At the DD-PBE0 level, V_O in a-In-Ga-Zn-O (In:Ga:Zn = 10:1:1) (177-atom sample no. 1) (remark: a learned potential made the glass; not checked against measurements; a lower path may be missing) shows an effective long-range hopping barrier with the deepest site as energy zero, charge +2 of 1.77 eV.
According to r2SCAN, an O atom (of a hydroxyl; neighbours Ga at 1.90 Å (which has 4 O), Zn at 2.19 Å (4 O), Zn at 2.41 Å (4 O); H at 0.991 Å; 0.99 Å from the defect) at interstitial H (charge +1; as a hydroxyl; nearest metals Zn at 2.4 Å, Ga at 2.5 Å, Zn at 2.6 Å, Zn at 2.6 Å and Zn at 2.8 Å) in gallium zinc oxide (amorphous, 1 Ga per 5 Zn) (remark: such values missed their lab check; a learned potential made the glass; includes a lasting rearrangement of the glass) has a ¹⁷O quadrupolar coupling constant C_Q of -4.78 MHz and a quadrupole asymmetry parameter η of 0.45.
According to PBEsol on r2SCAN geometries, sodium interstitial in amorphous Ta₄N₅ (relaxed from the largest voids, mean over sites) (remark: not checked against measurements; a learned potential made the glass; the glass settled further at some sites; an estimate, as the glass settled further at some sites) has a dissolution energy relative to bulk Na of 0.14 eV.
According to r2SCAN, the (B_{Be} + F_{O}) complex in wurtzite beryllium monoxide (charge -2, C1 symmetry, local vibrational mode: the only one, mainly a stretch of O-B) (remark: its lab check passed, but had no case like this; may lie within the host's longitudinal optical band) has a harmonic vibrational frequency of 1110 cm⁻¹, a harmonic wavenumber for a supercell of 104 lattice sites with single-k-point sampling of 1111 cm⁻¹ and a harmonic local-mode frequency with boron-10 substituted for the defect's boron-11 atom of 1128 cm⁻¹.
At the rev-vdW-DF2 level, atomic hydrogen adsorbed on iridium (211) with CO preadsorbed at 7.3 per nm² (1.09 nm² cell) (remark: the layer rearranges into a lower form than its reference) shows a shortest H–Ir bond length between adsorbate and surface of 1.77 Å.
At the r2SCAN on r2SCAN+rVV10 geometries level, a C atom (in CH3; bonded to 3 H, and to 3 Co of the surface) of the adsorbed product of the step InMe3 → InMe2* + Me* on bare Co(0001) (coverage 1.19 per nm²) (remark: the product may have lower forms) shows a Bader charge on C in the ground state of -0.49 e, a C Bader charge (core-hole state, incl. hole charge) of -1.23 e and a number of electrons gained by the adsorbate on core-hole formation from Bader analysis, which overestimates the charge transfer of 0.67.
According to r2SCAN with half a core hole, an O atom (neighbours Zn at 1.96 Å (which has 4 O), Zn at 2.01 Å (4 O), Zn at 2.12 Å (5 O), In at 2.13 Å (5 O)) in indium zinc oxide (amorphous, 1 In per 3 Zn) (defect-free, quenched sample 7, 1 eV broadening, energy scale calibrated to ZnO's measured peak) (remark: not checked against measurements; a learned potential made the glass) has an O K-edge XAS peak cross-section (1st of 2 peaks) of 1.26 Mb and an O K-edge absorption cross section at the 2nd of 2 peaks of 0.43 Mb.
According to PBEsol, Hf₀.₅Zr₀.₅O₂ (polar orthorhombic Pca2₁) doped with Lu on 6.25% of the cation sublattice and charge-balanced by vacancies on 1.56% of O sites ((111) film at 0% biaxial strain, one quasi-random Hf15Zr15Lu2O63 cell, lowest unconstrained path found for polarization reversal in 32 formula units) (remark: not checked against measurements; its saddle is one of uniform reversal) has a polarization reversal barrier of 40.8 meV per formula unit.
According to ωB97M-V/SMD//B3LYP-D4, the aqueous cleavage of the Al-P bond of AlCl2(H2O)-PH2 (a cluster model of AlP) by H3PO4 (3 further explicit waters, etchant at 1 mol/L, a path on which the metal first binds the new group) (remark: this method missed its lab check; includes the metal's uptake of water; the metal may hold too few waters) has an electronic energy of the post-reaction complex with respect to the separated reactants of -185.6 kJ/mol.
According to r2SCAN+rVV10, the reaction Ga* + 3 F* + 2 Si(CH3)3(OCH3)(g) → GaF(OCH3)2(g) + 2 SiF(CH3)3(g) at the added Ga atom (originally bonded to 6 F) on GaF₃(01-12) with a single extra GaF₃ formula unit (2.01 nm² cell) (remark: this method missed its lab check on which materials etch) has an energy change of the overall reaction per etched atom of 2.38 eV.
According to DD-PBE0 on HSE06 geometries, an Ag_{Ti} center in tetragonal strontium titanium trioxide (space group I4/mcm) (charge 0, spin 1/2, about C1 symmetry, nucleus: Ti with 6 O at 1.87 to 2.05 Å, 3.96 Å from the atom with the most spin, mean of 2 alike) (remark: this charge is never the stable one; some of the distortion may be the host's own) has an atomic spin population (Voronoi partitioning) of 0.021 electrons.
According to HSE06, an interstitial H defect in the near-interface region of an amorphous Al₂O₃/bixbyite In₂O₃(001) stack (2.6 Å into the bixbyite In2O3 from interface 2, bonded to 1 O at charge +1, bonded to 1 Al + 1 In at charge -1) (remark: one site in one model; a metastable level; not converged with the cell's size; its depth differs with its charge; this method missed its lab check) has a charge-transition level (0/-1) above the valence band edge of bixbyite In₂O₃ of 1.44 eV, a transition level below conduction band of bixbyite In2O3 (0/-1) of 1.16 eV, a thermodynamic charge-state transition energy (0/-1) measured from the valence band top of amorphous Al₂O₃ of 1.00 eV and a thermodynamic transition level (0/-1), energy below the conduction band minimum of amorphous Al₂O₃ of 4.44 eV.
At the optB88-vdW on rev-vdW-DF2 geometries level, an ordered monolayer of the thiol C11H25NS (R-SH → RS* + H*, R = 11-aminoundecyl, H* on a surface anion) on uncovered (110) surface of SnO₂ with the rutile structure (2.33 molecules per nm², 1 per cell) (remark: not checked against measurements; sensitive to the slab's thickness) shows a SAM formation energy per molecule vs the unfunctionalized surface and gas-phase precursor (negative if exothermic) of -3.32 eV.
According to LAK on r2SCAN geometries, an O atom (bonded to 1 In, 1 Ga and 1 Zn; 3.86 Å from the defect) at interstitial H (charge -1; as H on metal; nearest metals Zn at 1.6 Å, Ga at 1.7 Å, Ga at 3.2 Å, Ga at 3.5 Å and Zn at 3.6 Å) in a-In–Ga–Zn–O with cation ratio In:Ga:Zn = 2:3:1 (remark: such values missed their lab check; a learned potential made the glass; usually not the lowest form at this charge) has a ¹⁷O quadrupolar coupling constant C_Q of 4.77 MHz.
According to LAK on r2SCAN geometries, wurtzite CdSe (P6₃mc) in which Cl replaces 6.25% of the Se atoms, a dopant density of 1.1×10²¹ cm⁻³ (periodic array of neutral dopants, at the undoped r2SCAN+rVV10 lattice, no spin-orbit coupling) (remark: the same calculation in HSE06 missed its lab check) has an electron optical mass parallel to c for the rigid-band host at equal carrier concentration of 0.451 m_0 and a free-carrier optical mass for light polarized perpendicular to c (rigid-band host, equal electron concentration) of 0.482 m_0.
At the harmonic transition-state theory on RPBE//rev-vdW-DF2 level, the reaction NH3* + Br* → NH2* + HBr* on Mo(321) precovered with 6.3 Br per nm² (1.11 nm² cell) (remark: the layer rearranges into a higher form than its reference, and a lower one may exist) shows a log₁₀(k_1/s⁻¹), forward step, per site with θ = 1 for each adsorbed reactant, T = 200 °C of -4.1, a log₁₀(k_1/s⁻¹), forward step, per site with θ = 1 for each adsorbed reactant, T = 300 °C of -1.2 and a log₁₀(k_1/s⁻¹), forward step, per site with θ = 1 for each adsorbed reactant, T = 400 °C of 0.9.
At the ωB97M-V/C-PCM//B3LYP-D4 level, the hydrolytic splitting of the Ge–Ge bond of the Ge model cluster GeH(OH)₂-GeH₃ in water with the help of H₃PO₄ (3 further explicit waters, etchant at 1 mol/L, direct path with no adduct) (remark: this method missed its lab check) shows a G(reactant complex) − G(separated reactants) at 25 °C of 8.3 kJ/mol, a Gibbs free energy of TS1 (Ge–O formation, Ge–Ge cleavage and H transfer) relative to the separated reactants at 25 °C of 152.1 kJ/mol, a free energy at 25 °C of the bond-cleaved intermediate with a new group on the centre, relative to the isolated reactants of 154.0 kJ/mol, a ΔG‡ of TS2 (2 H transfers) measured from the separated reactants at 25 °C of 147.9 kJ/mol and a G(product complex) − G(separated reactants) at 25 °C of 11.5 kJ/mol.
At the PBEsol level, W substituting for Ni at the coincidence interface of NiAl(110) with N-terminated wurtzite AlN(000-1) (one solute atom per 0.93 nm², matched at 8:11 surface cells, rotated by 12.4°, AlN strained by 3.7% and -2.7%) (remark: the same calculation in r2SCAN missed its lab check; an idealized interface, with no sites tried inside the AlN; the conductor would break within itself first) shows a ΔW_sep per solute atom (Rice-Wang), solute on the NiAl fracture surface, negative for embrittlement of -0.46 eV.
According to r2SCAN+rVV10, a Co_{Mg} center in cubic ordered Mg₀.₇₅Cd₀.₂₅Te (space group P-43m) (an ordered alloy) has a Bader charge on Co for defect charge state q = +1 of 0.64 e, a Bader charge on Co for defect charge state q = 0 of 0.65 e and a Bader charge on Co for defect charge state q = -1 of 0.38 e.
At the r2SCAN+rVV10 level, the reaction Al-N + H2 → Al-H + H-N of one molecule with one Al-N bond in a-Al₃O₃N (at one 1.85 Å bond picked as typical, with the attacked Al bonded to 2 O and 2 N, and the leaving N to 4 Al at angles of 85°, 107° and 125° to the bond, with the molecule beside it, before it reacts) (remark: a learned potential made the glass) shows a Bader atomic charge Q of the attacked aluminum centre of 2.43 e, a partial charge (Bader) on the leaving N of -2.37 e, a Bader effective charge of the attacking H atom from the molecule of -0.04 e and a net Bader charge on the transferring H of -0.03 e.
According to RPBE//rev-vdW-DF2, the reaction Ru(PhEt)(chd)(g) + 37/2 O2(g) → Ru(s) + 14 CO2(g) + 9 H2O(g) (PhEt: ethylbenzene, chd: 1,3-cyclohexadiene) (remark: this method missed its lab check, putting depositions too far uphill) has an E_elec(products) − E_elec(reactants) of -75.95 eV, a free energy change of the reaction at 200 °C, 1 bar of each gas of -77.67 eV, a free energy change of the reaction at 300 °C, 1 bar of each gas of -78.12 eV and a free energy change of the reaction at 400 °C, 1 bar of each gas of -78.58 eV.
At the r2SCAN+rVV10 level, Hf₀.₅Zr₀.₅O₂ (polar orthorhombic Pca2₁) doped with Pr on 18.8% of the cation sublattice and charge-balanced by vacancies on 4.69% of O sites (stress-free, one quasi-random Hf13Zr13Pr6O61 cell) (remark: the polar phase is strongly distorted) shows an average effective coordination number of Pr of 7.3, a mean interatomic distance from Pr to its bonded neighbors of 2.401 Å, an average effective coordination number of Hf of 6.5, a mean interatomic distance from Hf to its bonded neighbors of 2.130 Å, an average effective coordination number of Zr of 6.4 and a mean interatomic distance from Zr to its bonded neighbors of 2.141 Å.
At the LDA level, polar orthorhombic (Pca21) HfO2 with Al on 6.25% of the cation sites and H on 3.12% of the anion sites (stress-free, one quasi-random Hf30Al2O62H2 cell) (remark: not checked against measurements) shows a tr(ε_∞)/3 of 5.12.
According to r2SCAN, an O atom (bonded to 2 Ga and 1 Zn; 3.68 Å from the defect) at interstitial H (charge -1; as a hydroxyl; nearest metals Zn at 2.4 Å, Ga at 2.4 Å, Ga at 2.4 Å, Zn at 2.5 Å and Ga at 2.6 Å) in gallium zinc oxide (amorphous, 2 Ga per 1 Zn) (remark: not checked against measurements; a learned potential made the glass; metals trap two of the electrons; includes a lasting rearrangement of the glass; without the cell's charged background, about 0.2 eV higher per unit of positive charge; with the core hole its sign may differ) has an O 1s XPS binding energy shift (initial-state approximation) referenced to the mean of all O sites in the defect-free film of 0.16 eV and a defect-induced initial-state shift in the O 1s binding energy of the same atom of 0.32 eV.
At the PBEsol ΔSCF on HSE06 geometries level, a Si atom (bonded to 3 O at 1.60 to 1.62 Å and 1 N at 1.69 Å; 4.2 Å from the defect's centre; 0.4 Å into the amorphous SiO2 from the interface) at interstitial O (charge 0; 0.5 Å into the amorphous Si3N4 from the interface) in a stack of SiO₂ over Si₃N₄ (remark: atoms' shifts narrowly missed their lab check; one small model of the interface; the frozen core made Si's shifts 12% too large in test molecules) shows a Si 2p chemical shift relative to the same atom in the absence of the defect of -0.02 eV, an initial-state component of the Si 2p CLS vs. the same atom in the defect-free cell of -0.02 eV and a screening part of the defect-induced Si 2p core-level shift (same atom, with vs. without the defect) of 0.00 eV.
According to r2SCAN, an O atom (bonded to 1 In and 3 Zn; to 2 In and 2 Zn without the defect; 1.75 Å from the defect) at interstitial H (charge -1; as a hydroxyl; nearest metals Zn at 2.4 Å, Zn at 2.4 Å, In at 2.6 Å, In at 2.7 Å and Zn at 2.7 Å) in indium zinc oxide (amorphous, 1 In per 2 Zn) (remark: not checked against measurements; a learned potential made the glass; it may ionize in a larger cell; metals trap two of the electrons, and in HSE06 such forms are almost never as stable as charge +1; includes a lasting rearrangement of the glass; without the cell's charged background, about 0.2 eV higher per unit of positive charge; with the core hole its sign may differ) has an O 1s XPS binding energy shift (initial-state approximation) referenced to the mean of all O sites in the defect-free film of 0.20 eV and a defect-induced initial-state shift in the O 1s binding energy of the same atom of 0.33 eV.
At the r2SCAN level, an O vacancy near the interface of Al2SiO5 on GaN(0001) (3.0 Å into the amorphous Al2SiO5 from interface 1, the Ga face, (0001), of GaN against Al2SiO5, at a site bonded to 1 Al + 1 Si, Fermi level at the VBM of GaN, against O2 molecules) (remark: one site in one model; not checked against measurements) shows a formation energy for a defect charge of +1 of 4.75 eV and a formation energy for a defect charge of 0 of 5.79 eV.
At the rev-vdW-DF2 level, the band of the skeletal bend at CH bonded to two C and Ir (mixed with the skeletal bend at Ir bonded to four C and O; the 3rd highest in wavenumber of 4 such; one mode per cell) at the reacting site after the step O-H* + Ir(MeCp)(chd) → O-Ir(chd)* + MeCpH (chd = 1,3-cyclohexadiene) on α-cristobalite SiO2(101) with 4.9 single silanols per nm² (1.6 nm² cell) (remark: not checked against measurements; the product may have lower forms) shows an IR band intensity per simulation cell (electric field along the surface normal) of 0.1 km/mol.
According to HISS, the (Si_{Ge} + V_{Ge}) complex in germanium (net spin 2 μB at charge -2 and 1 μB at charge -3) (remark: the spin is unsure; the pair isn't bound at some charges; such values missed their lab check) has a PL FWHM (0 K, electron capture, initial charge -2) of 0.10 eV and an emission FWHM at 0 K for hole capture in charge state -3 of 0.05 eV.
According to HSE06-D3//r2SCAN+rVV10, adsorption structure of N₂H₄ on bare, non-hydroxylated m-HfO₂(001) (coverage 0.95 per nm², intact) (remark: the surface is metastable, as it has a lower form) has an adsorption energy (negative if bound) of -2.01 eV.
According to RPBE//r2SCAN+rVV10, the ligand transfer F* + SiF3Cl → Cl* + SiF4, which hands Cl to a top Ga atom (originally bonded to 3 F and 2 O) on fluorinated β-Ga₂O₃ (010) surface with an F coverage of 11.6 nm⁻² (1.37 nm² cell) (remark: r2SCAN+rVV10 missed its lab check on barriers; a more strongly bound state lies off this path; includes a rearrangement after desorption; the barrier may be largely the molecule's release from another site; the surface is metastable, as it has a lower form) has an overall activation barrier including product desorption (maximum energy increase from any state to a subsequent one) of 0.96 eV.
According to G0W0@ωB97X-D3(BJ)//ωB97X-D3(BJ), gaseous Ta(O)Me2 (name: dimethyloxotantalum) (remark: not checked against measurements) has a vertical ionization energy from occupied level 7 (counted from the HOMO, degenerate levels as one) of 14.5 eV, a vertical ionization energy from occupied level 8 (counted from the HOMO, degenerate levels as one) of 22.1 eV and a vertical ionization energy from occupied level 9 (counted from the HOMO, degenerate levels as one) of 26.9 eV.